Simulation summary

formula, space group, case, theory, remark, solution energy at the solubility limit [eV], volume change [Å³ per solute atom]
ThAuSi, P-6m2, isolated Sn solute atom, r2SCAN meta-GGA, it replaces Si, 0.35, 11.3